Computed values

At the PBEsol level, Cs4RuO4 [I4/m] (remark: not the ground state) shows an incompressibility of 24 GPa.
According to EV93, tetragonal Sc₅Co₄Pd (110) [P4/mmm] (8.7 Å thick film) has a workfunction of 3.40 eV.
According to HSE12s, tetragonal ordered Ba₀.₅Ca₀.₅ (100) [P4/nmm] (11.7 Å thick film) has a density of states N(E) averaged over approximately EF ± 0.2 eV of 1.127 states/eV per atom.
At the HSE06 level, Al substituting for Si (5-fold site) in Ca2Pt4GaSi3 [C222] (1 in 9) shows a density of states N(E) averaged over approximately EF ± 0.4 eV of 0.371 states/eV per atom.
According to SOGGA, hexagonal Y₂AuCuSi₂ (112̄0) [P6̄m2] (8.3 Å thick film) has a workfunction of 3.84 eV.
According to r²SCAN, orthorhombic Cs₄Mg₂Pb₂AsP₃ [Fmm2] has a density of states N(E) averaged over approximately EF ± 0.4 eV of 0.192 states/eV per atom and an energy of mixing ΔE_mix (reference states: Cs₂MgPbP₂ and Cs₂MgPbAs₂, both in space group P4̄m2) of -0.010 meV atom⁻¹.
According to r2SCAN+SOC, a neutral Zr-site vacancy (V_Zr) (8-fold site) in monoclinic Ni₂Zr₃Ge₄ [C2/m] (27-atom supercell, elemental reference states) (remark: doubtful: it includes the strain energy of another functional's geometry) has a defect formation energy of 2.47 eV.
According to HSE12s, Pt12Si3Ge [P-42m] (remark: doubtful: the cell and its end members may not have kept one structure) has an energy of mixing ΔE_mix (reference states: Pt₃Ge and Pt₃Si, both in space group I4/mcm) of 2.286 meV atom⁻¹.
According to rev-vdW-DF2, orthorhombic Sr₂HfS₄ (100) [Pbam] (7.3 Å thick film) has a VBM depth below vacuum of 5.04 eV.
According to r²SCAN, a neutral Cd-site vacancy (V_Cd) (site 1 of 4) in rhombohedral Cd₄SnS₄Se [R3m] (30 atoms/cell) has an avg. 1NN radial relaxation around the defect (+ outward, − inward) of 0.119 Å and a largest host-atom relaxation distance of 0.158 Å.
According to r²SCAN, Ir2CoGe4 [C2/m] has a min. internuclear distance of 2.352 Å.
According to HSE06, neutral interstitial N (Nᵢ) in hexagonal BaCo₂Ga₉ [P6/mmm] (24 atoms/cell) has a density of states N(E) averaged over approximately EF ± 0.4 eV of 0.205 states/eV per atom.
At the PBEsol level, a substitutional Ta impurity at the vanadium site (Ta_V) in tetragonal VW₂GeSi₅ [I4mm] (substitution level 1/4) shows a density of states N(E) averaged over approximately EF ± 0.4 eV of 0.247 states/eV per atom.
According to SevenNet-l3i5 (machine-learned potential), monoclinic La₄GeSb [P2₁/m] (remark: doubtful: it relaxed to a cell whose proportions differ from the given one's by over 8%) has a formation enthalpy of -0.77 eV/atom.
At the r2SCAN+D3(BJ) level, rhombohedral Ba₂AuP (112̄0) [R3̄m] (4.6 Å thick film) (remark: doubtful: it includes the strain energy of another functional's geometry) shows a surface energy of 0.59 J/m^2.
At the SevenNet-l3i5 (machine-learned potential) level, P substituting for N (site 3 of 5) in Ga5AlN5As [Cm] (1 in 15) shows a substitutional energy of 1.56 eV.